Calculations on PdNi5Si3 [Amm2, no. 38] with HSEsol (remark: doubtful: the cell and its end members may not have kept one structure) yield a mixing energy relative to Pd2Si and Ni2Si in the P-62m structure of 46.97 meV atom⁻¹.